Calculations on K2NiF4-type ZrBa2S4 with DFT-HSE06 yield a mean mass of the heavier carrier in HSE06 of 0.973 mₑ.